Simulation summary

## antifluorite Rb2O (Fm-3m)
HSE06 results
computed least direct gap: 3.37 eV
computed band gap with spin-orbit coupling: 2.68 eV

## Ba5P4 (Pnma)
r²SCAN+rVV10 results
static permittivity: 21.9

## TiBi4 (P4/mcc)
r²SCAN+rVV10 results
elongation of the equilibrium shape: 1.91
flatness of the equilibrium shape: 1
share of the equilibrium shape on its main form of face: 29 %
mean surface energy of the equilibrium shape: 0.49 J/m²
formation energy of a 5 nm particle: 0.064 eV per atom
sphericity of the equilibrium shape: 0.91

## Ni15MgSi8O32 (C2/m)
r²SCAN+U results
density: 5.21 g/cm³
energy above competing phases: 3 meV/atom

## TiP(10-12) (P6_3/mmc)
r²SCAN+rVV10 results
surface energy: 1.97 J/m²

## naldrettite (Pd2Sb)
GGA-PBEsol results
energy of formation: -0.47 eV per atom

## Mg3Ba2Si4 (C2/m)
r²SCAN results
density: 3.41 g/cm³
energy above competing phases: 66 meV/atom
cohesive energy: 3.45 eV/atom
states at Fermi level: 0.24 per eV per atom

## CuSbTe (C2/m)
r²SCAN+rVV10 results
volume: 25.5 Å³ per atom